Simulation summary

Al (aluminum) [No. 225], substitutional La atom by r²SCAN → La magnetic moment 0 μ_B, relaxation volume ΔV_rel 27.5 Å3, shortest lanthanum-aluminum distance 3.00 Å